Computed values

| Formula | System | Functional | Remark | Result |
|---|---|---|---|---|
| acac adsorbed on Si-terminated IrSi(011) (axes b < a < c) | acac: acetylacetonate | r2SCAN+rVV10//rev-vdW-DF2 | the same calculation in rev-vdW-DF2 missed its lab check | formation energy (against CH4(g), H2O(g) and H2(g)) 3.76 eV |
| atomic N adsorbed on Si-terminated C54-TiSi2(111) | - | optB88-vdW//rev-vdW-DF2 | the same calculation in rev-vdW-DF2 missed its lab check | formation energy (against NH3(g) and H2(g)) -0.49 eV |
| F on O's site in amorphous InGaZnO4 (cooled at 270 K/ps) | mean over sites, Fermi level at the conduction band minimum, against ½F2 and ½O2 | DD-PBE0 | a learned potential made the glass; not checked against measurements | formation energy (charge +1) -0.32 eV |
| NH2 adsorbed on Al-terminated γ-TiAl(110) | - | r2SCAN+rVV10//rev-vdW-DF2 | the same calculation in rev-vdW-DF2 missed its lab check; the slab's lower magnetic state isn't used | formation energy (against NH3(g) and H2(g)) -1.05 eV |
| CCHCO/Rh(111) | - | rev-vdW-DF2 | this method missed its lab check | formation energy (against CH4(g), H2O(g) and H2(g)) 3.71 eV |
| Mo(C2H5)Cp2Cl adsorbed on Mo(110) | - | rev-vdW-DF2 | this method missed its lab check; some starts fell apart, so it may be short-lived | formation energy (against Mo(s), CH4(g), HCl(g) and H2(g)) 7.40 eV |
| near-interface V_O in a SiO$_{2}$/Si$_{3}$N$_{4}$ stack | site in the amorphous SiO$_{2}$ film, 0.2 Å off interface 2, CN = 2 (Si), electron chemical potential at the a-Si$_{3}$N$_{4}$ VBM, with respect to O$_{2}$ molecules | r2SCAN meta-GGA | one site in one model; the defect moves or rebonds away from this site; not checked against measurements | formation energy (charge +2) 5.46 eV; formation energy (charge +1) 5.25 eV |
| substitutional chlorine impurity (Cl_O) in an amorphous oxide of In and Zn in the atomic ratio 1:2 | on a fourfold O site with Zn (2.02, 2.04 Å) and In (2.09, 2.16 Å) neighbors in the pristine host, Fermi energy at the conduction band edge, with respect to ½Cl$_{2}$ and ½O$_{2}$ | r2SCAN meta-GGA | a learned potential made the glass; not checked against measurements; one site in one model | formation energy (charge +1) 1.18 eV |